Simulation summary

DFT (r2SCAN) gives the Y-Hf-Pt-Al compound YHfPt4Al2 in P-6m2, hexagonal a resistivity at 300 K of 21.6 μΩ cm. HSEsol predicts that Cr2Ni in Fmmm has a calculated band gap of 0.00 eV. r2SCAN+SOC predicts that indium hafnium fluoride (InHfF5) in Imm2, orthorhombic has an electron effective mass of 0.76 m_e. hybrid DFT (HSE06) gives potassium strontium rhodium fluoride (KSrRhF6) in P312, trigonal (under biaxial strain of +1.5% in the (11-20) plane) a calculated band gap of 4.50 eV.